{"compound": "aluminium oxide (Al2O3)", "system": "PKA on the Al sublattice, corundum lattice, 190-atom box at 0 K, 42.8 eV transferred to an atom with 6 bonds to O, knock-on direction roughly 3° from [11-20], 29° from heading straight at a bonded atom, Al atom 4.8 Å ahead lying 0.2 Å off the initial line of flight, single simulation", "method": "r2SCAN molecular dynamics", "ΔE_pot at 37.33 fs (relative to the pristine crystal) [eV]": 26.10, "ΔE_pot at 54.61 fs (relative to the pristine crystal) [eV]": 27.41, "ΔE_pot at 80.36 fs (relative to the pristine crystal) [eV]": 22.25, "ΔE_pot at 122.11 fs (relative to the pristine crystal) [eV]": 21.19, "ΔE_pot at 181.28 fs (relative to the pristine crystal) [eV]": 18.92, "ΔE_pot at 270.17 fs (relative to the pristine crystal) [eV]": 16.00}
{"compound": "reaction Ru(Me-amd)2* + O* → Ru(Me-amd)* + CH3NC(CH3)(O)NCH3* on Ru(10-11)", "system": "Me-amd: N,N'-dimethylacetamidinate", "method": "optB88-vdW//rev-vdW-DF2", "remark": "this method puts whole depositions too far uphill", "ΔE of reaction with adsorbates at infinite separation [eV]": 1.22}
{"compound": "fluorinated wurtzite ZnO(10-10), with 11.9 F per nm²", "system": "reaction Zn* + 2 F* + C2H6(g) → Zn vacancy + ZnF(C2H5)(g) + HF(g) at a top Zn atom (originally bonded to 4 F and 1 O), 1.34 nm² cell", "method": "RPBE//r2SCAN+rVV10", "remark": "r2SCAN+rVV10 missed its lab check on which materials etch; the surface is metastable, as it has a lower form", "ΔE_overall per atom removed [eV]": 2.08}
{"compound": "gas-phase dissociative ionization e⁻ + 2-C4F6 → CF3CC⁺ (rearranged) + CF3 + 2 e⁻", "system": "parent molecule: hexafluoro-2-butyne", "method": "r2SCAN-D4//ωB97X-D3(BJ)", "reaction threshold energy from thermochemistry at 0 K [eV]": 15.16}
{"compound": "aqueous [SrF(OH)(H2O)6]", "system": "dodecahedral, singlet", "method": "ωB97M-V/SMD//B3LYP-D4 with 12 explicit outer waters", "total charge on the outer waters from IAO population analysis [e]": -0.08}
{"compound": "gallium(III) nitride (GaN)", "system": "Zn incorporated on the Ga sublattice (Zn(Ga)), defects of charge -1 at 1 × 10²⁰ cm⁻³, no scattering by free electrons or holes", "method": "HSE06 (partly with r2SCAN force constants) + T-matrix and Boltzmann transport", "remark": "the same calculation in r2SCAN missed its lab check on dopants that give free carriers", "average defect scattering rate of 1 THz phonons from mass contrast alone [ns⁻¹]": 0.00017, "average defect scattering rate of 1.5 THz phonons from mass contrast alone [ns⁻¹]": 0.00088, "average defect scattering rate of 2 THz phonons from mass contrast alone [ns⁻¹]": 0.0029, "average defect scattering rate of 3 THz phonons from mass contrast alone [ns⁻¹]": 0.018, "average defect scattering rate of 4 THz phonons from mass contrast alone [ns⁻¹]": 0.095, "average defect scattering rate of 6 THz phonons from mass contrast alone [ns⁻¹]": 0.59}
{"compound": "the gas-phase dissociation LaCl3(AsH3) → LaCl2(AsH3) + Cl", "method": "ωB97M-V//ωB97X-D3(BJ)", "remark": "not checked against measurements", "ΔE_diss(0 K) [eV]": 5.58}
{"compound": "single gas-phase pair of neutral Y and Au atoms", "system": "lowest electronic state found, relative to the separated-atom limit", "method": "scalar-relativistic r2SCAN", "remark": "not checked against measurements", "interaction energy ΔE_int at 0.8 Å [eV]": 672.3, "interaction energy ΔE_int at 0.9 Å [eV]": 406.9, "interaction energy ΔE_int at 1 Å [eV]": 250.1, "interaction energy ΔE_int at 1.1 Å [eV]": 156.4, "interaction energy ΔE_int at 1.2 Å [eV]": 99.03, "interaction energy ΔE_int at 1.3 Å [eV]": 63.09}
{"compound": "gas-phase ion-pair formation e⁻ + n-C5H12 → nBu⁺ (rearranged) + CH3⁻ + e⁻", "system": "parent molecule: pentane", "method": "B2GP-PLYP-D3(BJ)//ωB97X-D3(BJ)", "remark": "not checked against measurements", "reaction threshold energy from thermochemistry at 0 K [eV]": 10.76}
{"compound": "In interstitial in a-SiO2", "system": "charge state q = +3, lowest-energy site per supercell, averaged over supercells", "method": "r2SCAN", "remark": "a learned potential made the glass", "net atomic charge of In from Bader analysis [e]": 2.04, "total magnetisation [μ_B]": 0}
{"compound": "Ir(CH2CHCH2)(CH2CCH2) adsorbed on Ir(111)", "method": "rev-vdW-DF2", "remark": "this method missed its lab check", "ΔEf (vs. Ir(s), CH4(g), H2(g)) [eV]": 4.86}
{"compound": "a-GaZnO (Ga:Zn = 5:1)", "system": "O atom (bonded to 3 Ga; 3.07 Å from the defect) at interstitial H (charge -1; as H on metal; nearest metals Ga at 1.5 Å, Ga at 2.0 Å, Ga at 3.2 Å, Zn at 3.3 Å and Ga at 3.6 Å)", "method": "r2SCAN", "remark": "such values missed their lab check; a learned potential made the glass; usually not the lowest form at this charge; includes a lasting rearrangement of the glass", "oxygen-17 quadrupolar coupling C_Q [MHz]": 4.22, "asymmetry parameter η of the electric field gradient tensor": 0.59}